Simulation summary

Task: estimate the r2SCAN+SOC result for the ScHfGe4(010) surface (space group Amm2) (5.7 Å thin film) (remark: doubtful: the cells may differ in a second way, such as a distortion that only some of them made, so their differences needn't come from the stated change).
Answer: vacuum work function 4.46 eV